First-principles data

MACE-MPA-0 (machine-learned potential) run on FeIr2Sn3 in Cmmm finished: shear modulus (Hill average) = 65.23 GPa, Young's modulus (Hill average) = 168.9 GPa